According to r2SCAN, Sc2PdSi3 (P6/mmm) has an interband ε2 (3 eV) of 15 and an interband ε2 (5 eV) of 9.0.